Calculated properties

## alpha-alumina, Co interstitial, q = +2, S = 3/2, approximately Ci symmetry
r²SCAN on HSE06 geometries results
net spin on all the Al atoms: -0.01 electrons
net spin on all the Co atoms: 2.54 electrons
net spin on all the O atoms: 0.47 electrons